{"formula": "YNi2B2C", "sg": "I4/mmm, No. 139", "case": "V(C) (q = 0), 30-atom supercell", "xc": "GGA-PBEsol", "mean outward NN displacement Δr around the defect [Å]": 0.103, "max. displacement of host atoms [Å]": 0.103}
{"formula": "Hf3ZrO8", "sg": "P1", "case": "neutral O vacancy (site 1 of 8), 24-atom cell", "xc": "GGA-PBE", "mean outward NN displacement Δr around the defect [Å]": -0.005, "max. displacement of host atoms [Å]": 0.086}
{"formula": "ordered Hf0.5Zr0.5O2", "sg": "Cmmm, No. 65", "case": "V(Zr) (q = 0), 24-atom supercell", "xc": "GGA-PBE", "mean outward NN displacement Δr around the defect [Å]": 0.181, "max. displacement of host atoms [Å]": 0.196}
{"formula": "ordered Ga0.4Al0.6P", "sg": "Cm, No. 8", "case": "V(P) (q = 0) (site 1 of 5), 30-atom supercell", "xc": "r²SCAN", "mean outward NN displacement Δr around the defect [Å]": -0.185, "max. displacement of host atoms [Å]": 0.210}
{"formula": "Mg2PtO4", "sg": "Imma, No. 74", "case": "V(Mg) (q = 0) (4-fold site), 28-atom supercell", "xc": "LDA", "mean outward NN displacement Δr around the defect [Å]": 0.091, "max. displacement of host atoms [Å]": 0.135}
{"formula": "Ni23B6", "sg": "Fm-3m, No. 225", "case": "V(B) (q = 0), 29-atom supercell", "xc": "GGA-PBE", "mean outward NN displacement Δr around the defect [Å]": -0.010, "max. displacement of host atoms [Å]": 0.029}
{"formula": "ordered Ge1.5Si1.5N4", "sg": "R3, No. 146", "case": "V(N) (q = 0) (next to 1 Ge and 2 Si), 28-atom supercell", "xc": "r²SCAN", "mean outward NN displacement Δr around the defect [Å]": -0.041, "max. displacement of host atoms [Å]": 0.300}
{"formula": "TiTaSi4", "sg": "Amm2, No. 38", "case": "V(Si) (q = 0) (site 2 of 4), 30-atom supercell", "xc": "GGA-PBEsol", "mean outward NN displacement Δr around the defect [Å]": -0.061, "max. displacement of host atoms [Å]": 0.273}
{"formula": "Zr2N", "sg": "P4_2/mnm, No. 136", "case": "V(N) (q = 0), 24-atom supercell", "xc": "GGA-PBEsol", "mean outward NN displacement Δr around the defect [Å]": 0.049, "max. displacement of host atoms [Å]": 0.087}
{"formula": "GaAl5N6", "sg": "Cm, No. 8", "case": "V(Al) (q = 0) (site 5 of 5), 36-atom supercell", "xc": "LDA", "mean outward NN displacement Δr around the defect [Å]": 0.196, "max. displacement of host atoms [Å]": 0.214}
{"formula": "W3MoS3Se5", "sg": "P3m1", "case": "neutral S vacancy (site 2 of 3), 36-atom cell", "xc": "PBE+D3(BJ)", "mean outward NN displacement Δr around the defect [Å]": -0.040, "max. displacement of host atoms [Å]": 0.041}
{"formula": "Ge3Si5", "sg": "R3m", "case": "neutral Ge vacancy (site 2 of 3), 32-atom cell", "xc": "GGA-PBE", "mean outward NN displacement Δr around the defect [Å]": -0.108, "max. displacement of host atoms [Å]": 0.347}